First-principles data

Formula	Symmetry	Theory	Remark	Energy of mixing from ZnS and HgS in the F-43m structure [meV/atom]
ZnHgS2	P-4m2	PBE	doubtful: it includes the strain energy of another functional's geometry	22.98